Relaxed structures from a DFT study of Cu on Si's site at the Lomer edge dislocation in Si (Fd-3m)

They can include metastable forms and reference structures, such as a clean host or a free molecule. Learned potentials proposed many of the starting structures, and made any amorphous part.

The defect in the dipole's cell (CuSi559, net moment 1 μB), relaxed in r2SCAN:
560
Lattice="19.118 -19.3038 -1.9265 19.1181 19.3038 1.9234 0 0 15.3992" pbc="T T T"
Si 19.198 -17.248 -0.001
Si 21.214 -15.864 -0.002
Si 17.389 -15.839 -0.002
Si 15.895 -11.673 -0.001
Si 19.628 -11.733 -0.002
Si 23.467 -11.728 -0.002
Si 12.129 -11.551 -0.002
Si 25.447 -10.364 -0.002
Si 10.192 -10.295 -0.001
Si 14.053 -10.284 -0.001
Si 17.784 -10.31 -0.001
Si 21.55 -10.338 -0.002
Si 8.271 -6.478 0
Si 12.117 -6.467 -0.001
Si 15.839 -6.283 -0.001
Si 19.54 -6.175 -0.002
Si 23.404 -6.156 -0.002
Si 27.362 -6.041 -0.002
Si 31.279 -6.036 -0.002
Si 10.191 -5.241 0
Si 6.489 -5.027 0
Si 13.9 -5.013 -0.001
Si 17.595 -4.781 -0.002
Si 21.403 -4.787 -0.002
Si 25.309 -4.745 -0.002
Si 33.341 -4.741 -0.002
Si 29.322 -4.573 -0.002
Si 9.003 -1.244 -0.001
Si 11.386 -1.243 0.001
Si 5.409 -0.767 0
Si 1.54 -0.711 0
Si 14.98 -0.742 -0.001
Si 22.725 -0.715 -0.002
Si 35.906 -0.666 -0.003
Si 26.7 -0.562 -0.003
Si 18.922 -0.479 0.002
Si 31.967 -0.543 -0.002
Si 18.849 -18.592 1.924
Si 17.578 -14.482 1.923
Si 21.393 -14.493 1.923
Si 19.53 -13.102 1.923
Si 23.392 -13.131 1.923
Si 15.826 -12.987 1.924
Si 10.194 -9.013 1.923
Si 14.057 -8.996 1.922
Si 17.787 -8.972 1.922
Si 21.553 -8.945 1.922
Si 25.45 -8.929 1.923
Si 29.314 -8.927 1.924
Si 8.257 -7.756 1.924
Si 12.126 -7.744 1.923
Si 15.902 -7.604 1.919
Si 23.472 -7.561 1.922
Si 19.63 -7.548 1.921
Si 27.381 -7.484 1.924
Si 10.194 -3.995 1.925
Si 6.583 -3.726 1.925
Si 13.813 -3.71 1.922
Si 17.426 -3.381 1.89
Si 21.245 -3.403 1.916
Si 25.199 -3.364 1.935
Si 33.469 -3.343 1.923
Si 29.327 -3.114 1.926
Si 8.505 -2.48 1.924
Si 11.883 -2.477 1.925
Si 4.986 -2.102 1.925
Si 15.405 -2.076 1.919
Si 19.259 -1.954 1.888
Si 23.127 -2.038 1.905
Si 35.573 -2.021 1.922
Si 27.084 -1.905 1.925
Si 31.575 -1.895 1.923
Si 7.932 1.896 1.925
Si 12.431 1.9 1.926
Si 3.935 2.022 1.925
Si 16.413 2.048 1.933
Si 20.179 1.981 1.87
Si 24.103 2.054 1.898
Si 34.521 2.102 1.922
Si 27.62 2.471 1.918
Si 31.004 2.483 1.924
Si 10.182 3.113 1.925
Si 6.039 3.345 1.924
Si 22.067 3.345 1.867
Si 14.316 3.356 1.93
Si 18.26 3.453 1.936
Si 25.685 3.699 1.919
Si 32.925 3.727 1.923
Si 29.307 3.99 1.922
Si 8.254 7.486 1.925
Si 12.125 7.486 1.925
Si 16.029 7.572 1.925
Si 19.875 7.551 1.922
Si 23.603 7.602 1.919
Si 27.378 7.74 1.922
Si 10.192 8.928 1.925
Si 14.052 8.937 1.925
Si 17.953 8.949 1.924
Si 21.72 8.972 1.923
Si 25.448 8.993 1.923
Si 23.68 12.988 1.923
Si 16.113 13.134 1.924
Si 19.976 13.103 1.924
Si 18.114 14.494 1.924
Si 21.928 14.483 1.924
Si 19.198 -17.247 3.849
Si 21.214 -15.864 3.848
Si 17.39 -15.838 3.848
Si 15.895 -11.672 3.848
Si 19.628 -11.733 3.848
Si 23.467 -11.728 3.848
Si 12.129 -11.551 3.847
Si 25.447 -10.364 3.848
Si 14.053 -10.283 3.846
Si 17.784 -10.309 3.847
Si 21.55 -10.338 3.847
Si 12.117 -6.468 3.847
Si 15.845 -6.274 3.832
Si 19.536 -6.175 3.842
Si 23.402 -6.157 3.846
Si 31.279 -6.036 3.849
Si 10.19 -5.244 3.85
Si 6.489 -5.029 3.85
Si 13.9 -5.013 3.845
Si 17.602 -4.766 3.824
Si 21.401 -4.788 3.839
Si 33.341 -4.741 3.848
Si 29.321 -4.574 3.85
Si 8.999 -1.246 3.849
Si 14.97 -0.755 3.85
Si 22.73 -0.68 3.823
Si 35.905 -0.666 3.847
Si 26.674 -0.55 3.845
Si 31.965 -0.543 3.847
Si 7.541 0.544 3.85
Si 12.832 0.548 3.849
Si 16.776 0.68 3.845
Si 20.66 0.715 3.829
Si 24.535 0.755 3.844
Si 34.098 0.768 3.847
Si 28.125 1.245 3.847
Si 30.506 1.247 3.847
Si 6.165 4.743 3.849
Si 21.896 4.751 3.813
Si 25.602 5.007 3.84
Si 33.017 5.029 3.848
Si 29.311 5.238 3.846
Si 8.226 6.039 3.85
Si 19.972 6.175 3.842
Si 23.655 6.263 3.825
Si 27.384 6.463 3.845
Si 31.232 6.476 3.846
Si 17.955 10.341 3.849
Si 21.722 10.31 3.847
Si 25.451 10.281 3.846
Si 16.039 11.731 3.85
Si 19.879 11.734 3.849
Si 23.611 11.673 3.848
Si 22.118 15.839 3.849
Si 18.294 15.865 3.849
Si 20.31 17.249 3.849
Si 8.268 -6.483 3.851
Si 27.363 -6.043 3.854
Si 25.309 -4.751 3.855
Si 11.38 -1.245 3.851
Si 5.408 -0.768 3.85
Si 1.539 -0.71 3.85
Si 18.845 -0.698 3.856
Si 3.602 0.668 3.85
Si 10.185 4.575 3.85
Si 14.202 4.748 3.855
Si 18.088 4.817 3.858
Si 12.145 6.041 3.852
Si 16.093 6.176 3.855
Si 14.056 10.37 3.85
Si 12.132 11.821 3.85
Si 18.849 -18.592 5.774
Si 17.579 -14.481 5.773
Si 21.393 -14.492 5.773
Si 19.53 -13.1 5.773
Si 23.393 -13.131 5.773
Si 15.827 -12.985 5.774
Si 10.193 -9.014 5.773
Si 14.059 -8.992 5.767
Si 17.785 -8.97 5.77
Si 21.551 -8.945 5.771
Si 25.449 -8.929 5.773
Si 29.314 -8.927 5.775
Si 8.25 -7.765 5.774
Si 12.125 -7.744 5.772
Si 15.904 -7.597 5.762
Si 23.47 -7.561 5.771
Si 19.629 -7.546 5.769
Si 27.381 -7.486 5.777
Si 10.189 -3.996 5.774
Si 6.58 -3.727 5.775
Si 13.804 -3.718 5.774
Si 17.388 -3.447 5.77
Si 21.219 -3.429 5.771
Si 25.168 -3.341 5.77
Si 33.465 -3.342 5.773
Si 29.317 -3.11 5.773
Si 8.502 -2.48 5.774
Si 11.878 -2.48 5.775
Si 4.984 -2.102 5.775
Si 15.397 -2.091 5.772
Si 19.201 -2.048 5.776
Si 23.059 -2.015 5.765
Si 35.571 -2.021 5.772
Si 27.063 -1.895 5.772
Si 31.571 -1.893 5.773
Si 7.934 1.895 5.775
Si 12.44 1.897 5.775
Si 3.935 2.022 5.775
Si 16.442 2.024 5.775
Si 20.301 2.049 5.771
Si 24.108 2.087 5.769
Si 34.522 2.103 5.772
Si 27.627 2.479 5.772
Si 31.003 2.48 5.772
Si 10.187 3.112 5.775
Si 6.04 3.345 5.774
Si 14.335 3.345 5.775
Si 18.285 3.436 5.772
Si 22.116 3.442 5.768
Si 25.7 3.716 5.772
Si 32.925 3.726 5.773
Si 29.315 3.996 5.773
Si 8.254 7.487 5.775
Si 12.125 7.486 5.777
Si 19.878 7.548 5.77
Si 16.028 7.574 5.778
Si 23.596 7.588 5.758
Si 27.377 7.739 5.77
Si 10.191 8.929 5.776
Si 14.051 8.938 5.777
Si 17.955 8.947 5.773
Si 21.721 8.97 5.77
Si 25.442 8.985 5.765
Si 29.309 9.009 5.771
Si 23.68 12.985 5.774
Si 16.114 13.133 5.775
Si 19.977 13.102 5.774
Si 18.114 14.494 5.774
Si 21.928 14.481 5.774
Si 19.198 -17.247 7.698
Si 21.214 -15.864 7.698
Si 17.39 -15.838 7.698
Si 15.896 -11.669 7.698
Si 19.627 -11.731 7.698
Si 23.465 -11.727 7.697
Si 12.134 -11.543 7.699
Si 25.446 -10.364 7.697
Si 10.193 -10.292 7.7
Si 14.059 -10.272 7.699
Si 17.784 -10.305 7.698
Si 21.549 -10.336 7.697
Si 8.266 -6.484 7.697
Si 12.113 -6.47 7.699
Si 15.828 -6.299 7.698
Si 19.532 -6.183 7.698
Si 23.399 -6.161 7.698
Si 27.353 -6.033 7.698
Si 31.276 -6.034 7.698
Si 10.186 -5.245 7.698
Si 6.487 -5.029 7.699
Si 13.896 -5.019 7.699
Si 17.58 -4.805 7.698
Si 21.398 -4.798 7.698
Si 25.291 -4.735 7.697
Si 33.339 -4.741 7.697
Si 29.316 -4.571 7.698
Si 8.998 -1.246 7.699
Si 11.38 -1.246 7.699
Si 5.407 -0.768 7.7
Si 14.971 -0.761 7.699
Si 1.539 -0.711 7.7
Si 18.846 -0.704 7.699
Si 22.726 -0.67 7.698
Si 35.904 -0.666 7.697
Si 26.67 -0.546 7.698
Si 31.964 -0.542 7.697
Si 7.541 0.543 7.699
Si 12.835 0.545 7.699
Si 3.601 0.668 7.7
Si 16.779 0.671 7.699
Si 20.659 0.705 7.698
Si 24.534 0.762 7.698
Si 34.098 0.769 7.697
Si 28.124 1.246 7.697
Si 30.506 1.247 7.698
Si 10.188 4.574 7.699
Si 6.165 4.743 7.699
Si 14.211 4.741 7.699
Si 18.106 4.804 7.698
Si 21.923 4.802 7.699
Si 25.609 5.016 7.698
Si 33.019 5.029 7.697
Si 29.318 5.243 7.698
Si 8.227 6.038 7.699
Si 12.151 6.036 7.699
Si 16.104 6.167 7.699
Si 19.975 6.185 7.699
Si 23.676 6.296 7.698
Si 27.391 6.468 7.698
Si 31.238 6.481 7.698
Si 17.957 10.338 7.699
Si 21.723 10.305 7.698
Si 25.442 10.266 7.698
Si 14.055 10.373 7.7
Si 16.04 11.729 7.699
Si 19.88 11.732 7.699
Si 23.611 11.669 7.698
Si 12.131 11.823 7.7
Si 22.116 15.839 7.699
Si 18.292 15.865 7.699
Si 20.308 17.249 7.698
Si 18.849 -18.592 9.623
Si 17.578 -14.481 9.623
Si 21.392 -14.492 9.622
Si 19.529 -13.1 9.622
Si 23.392 -13.131 9.622
Si 15.827 -12.984 9.622
Si 10.195 -9.012 9.626
Si 14.06 -8.991 9.63
Si 17.786 -8.97 9.626
Si 21.551 -8.945 9.624
Si 25.449 -8.929 9.622
Si 29.315 -8.929 9.619
Si 8.257 -7.756 9.626
Si 12.127 -7.742 9.626
Si 15.906 -7.596 9.635
Si 23.47 -7.561 9.624
Si 19.629 -7.546 9.627
Si 27.381 -7.486 9.618
Si 10.189 -3.997 9.623
Si 6.58 -3.726 9.624
Si 13.804 -3.718 9.624
Si 17.389 -3.446 9.626
Si 21.219 -3.429 9.625
Si 25.168 -3.341 9.625
Si 33.466 -3.342 9.622
Si 29.317 -3.111 9.622
Si 8.502 -2.48 9.624
Si 11.877 -2.481 9.624
Si 4.984 -2.102 9.624
Si 15.398 -2.091 9.625
Si 19.202 -2.047 9.622
Si 23.06 -2.014 9.631
Si 35.571 -2.021 9.622
Si 27.064 -1.895 9.623
Si 31.571 -1.893 9.622
Si 7.934 1.895 9.624
Si 12.441 1.896 9.623
Si 3.935 2.022 9.624
Si 16.442 2.025 9.623
Si 20.302 2.05 9.625
Si 24.109 2.088 9.628
Si 34.522 2.103 9.622
Si 27.627 2.479 9.623
Si 31.004 2.48 9.623
Si 10.187 3.112 9.624
Si 6.04 3.344 9.624
Si 14.335 3.345 9.624
Si 18.285 3.436 9.625
Si 22.117 3.443 9.63
Si 25.7 3.716 9.624
Si 32.925 3.727 9.622
Si 29.315 3.995 9.623
Si 8.254 7.486 9.624
Si 12.126 7.484 9.622
Si 19.878 7.548 9.628
Si 16.029 7.573 9.62
Si 23.597 7.589 9.638
Si 27.379 7.74 9.625
Si 10.193 8.925 9.623
Si 14.052 8.937 9.621
Si 17.955 8.947 9.626
Si 21.722 8.97 9.627
Si 25.444 8.986 9.632
Si 23.678 12.985 9.623
Si 16.112 13.133 9.624
Si 19.976 13.102 9.623
Si 18.113 14.493 9.623
Si 21.927 14.481 9.623
Si 19.198 -17.247 11.548
Si 21.213 -15.864 11.547
Si 17.39 -15.839 11.547
Si 15.896 -11.673 11.549
Si 19.628 -11.733 11.548
Si 23.467 -11.728 11.547
Si 12.129 -11.55 11.549
Si 25.447 -10.365 11.547
Si 17.784 -10.309 11.549
Si 21.55 -10.338 11.548
Si 23.402 -6.157 11.549
Si 27.363 -6.044 11.541
Si 31.28 -6.037 11.545
Si 6.489 -5.027 11.55
Si 25.309 -4.751 11.54
Si 33.341 -4.741 11.547
Si 29.321 -4.575 11.545
Si 8.999 -1.246 11.549
Si 11.381 -1.246 11.548
Si 5.408 -0.768 11.549
Si 14.971 -0.755 11.548
Si 1.539 -0.711 11.549
Si 18.846 -0.696 11.542
Si 35.905 -0.666 11.546
Si 31.965 -0.543 11.547
Si 7.542 0.544 11.549
Si 12.832 0.548 11.549
Si 3.602 0.668 11.549
Si 34.099 0.769 11.546
Si 28.125 1.245 11.547
Si 30.507 1.247 11.548
Si 10.185 4.574 11.548
Si 6.165 4.743 11.549
Si 14.203 4.747 11.545
Si 18.088 4.818 11.539
Si 33.018 5.03 11.546
Si 29.313 5.241 11.548
Si 8.226 6.038 11.548
Si 12.146 6.039 11.547
Si 16.093 6.175 11.544
Si 31.235 6.48 11.546
Si 17.955 10.341 11.549
Si 14.057 10.369 11.548
Si 16.039 11.73 11.549
Si 19.879 11.734 11.549
Si 23.611 11.673 11.549
Si 12.132 11.82 11.547
Si 22.116 15.839 11.548
Si 18.292 15.865 11.548
Si 20.308 17.248 11.548
Si 10.192 -10.294 11.55
Si 14.053 -10.283 11.55
Si 8.271 -6.478 11.55
Si 12.119 -6.467 11.551
Si 15.846 -6.273 11.565
Si 19.536 -6.174 11.554
Si 10.192 -5.241 11.55
Si 13.902 -5.013 11.553
Si 17.603 -4.766 11.572
Si 21.401 -4.789 11.556
Si 22.73 -0.679 11.573
Si 26.675 -0.55 11.55
Si 16.776 0.68 11.552
Si 20.661 0.718 11.569
Si 24.536 0.755 11.552
Si 21.898 4.752 11.584
Si 25.604 5.008 11.555
Si 19.972 6.175 11.556
Si 23.656 6.264 11.571
Si 27.385 6.465 11.55
Si 21.722 10.31 11.55
Si 25.451 10.281 11.551
Si 18.85 -18.592 13.473
Si 17.579 -14.482 13.473
Si 21.393 -14.493 13.472
Si 19.53 -13.102 13.473
Si 23.392 -13.131 13.472
Si 15.826 -12.987 13.473
Si 10.194 -9.012 13.474
Si 14.056 -8.996 13.474
Si 17.787 -8.972 13.474
Si 21.553 -8.945 13.473
Si 25.45 -8.929 13.472
Si 29.314 -8.928 13.471
Si 8.257 -7.755 13.475
Si 12.126 -7.743 13.474
Si 15.901 -7.604 13.477
Si 23.472 -7.561 13.473
Si 19.63 -7.548 13.475
Si 27.381 -7.485 13.471
Si 10.196 -3.993 13.475
Si 6.584 -3.725 13.475
Si 13.815 -3.709 13.476
Si 17.428 -3.379 13.506
Si 21.246 -3.403 13.479
Si 25.199 -3.364 13.46
Si 33.469 -3.343 13.472
Si 29.327 -3.114 13.469
Si 8.506 -2.479 13.474
Si 11.885 -2.475 13.475
Si 4.986 -2.101 13.475
Si 15.407 -2.075 13.479
Si 19.261 -1.951 13.511
Si 23.128 -2.038 13.491
Si 35.573 -2.021 13.472
Si 27.085 -1.906 13.47
Si 31.575 -1.895 13.472
Si 7.932 1.895 13.474
Si 12.431 1.899 13.472
Si 3.935 2.022 13.474
Si 16.414 2.048 13.465
Si 20.183 1.984 13.526
Si 24.104 2.055 13.497
Si 34.521 2.103 13.471
Si 27.622 2.472 13.475
Si 31.004 2.483 13.471
Si 10.182 3.113 13.473
Si 6.039 3.345 13.474
Si 22.07 3.348 13.529
Si 14.317 3.355 13.469
Si 18.262 3.453 13.461
Si 25.686 3.7 13.477
Si 32.926 3.728 13.47
Si 29.309 3.992 13.472
Si 8.254 7.486 13.473
Si 12.125 7.485 13.473
Si 16.029 7.571 13.473
Si 19.875 7.55 13.476
Si 23.603 7.602 13.478
Si 27.378 7.741 13.474
Si 10.192 8.928 13.473
Si 14.052 8.936 13.473
Si 17.953 8.949 13.474
Si 21.72 8.972 13.475
Si 25.448 8.994 13.474
Si 23.68 12.988 13.474
Si 16.113 13.134 13.474
Si 19.976 13.103 13.474
Si 18.114 14.494 13.473
Si 21.928 14.483 13.473
Si 7.542 0.544 15.399
Si 12.835 0.555 15.399
Si 3.602 0.668 15.399
Si 16.774 0.723 15.399
Cu 20.864 0.719 15.397
Si 24.555 0.693 15.397
Si 34.099 0.768 15.396
Si 28.138 1.238 15.396
Si 30.515 1.251 15.397
Si 10.185 4.575 15.399
Si 6.165 4.743 15.399
Si 14.203 4.747 15.399
Si 18.09 4.809 15.398
Si 21.91 4.779 15.398
Si 25.604 5.008 15.397
Si 33.018 5.028 15.397
Si 29.313 5.238 15.397
Si 8.226 6.039 15.399
Si 12.145 6.04 15.399
Si 16.097 6.171 15.399
Si 19.967 6.178 15.399
Si 23.667 6.279 15.398
Si 27.386 6.463 15.397
Si 31.234 6.476 15.397
Si 17.955 10.341 15.399
Si 21.721 10.311 15.398
Si 25.451 10.281 15.398
Si 14.056 10.37 15.398
Si 16.039 11.731 15.399
Si 19.878 11.735 15.398
Si 23.611 11.674 15.398
Si 12.132 11.821 15.398
Si 22.118 15.84 15.398
Si 18.294 15.866 15.398
Si 20.31 17.249 15.398
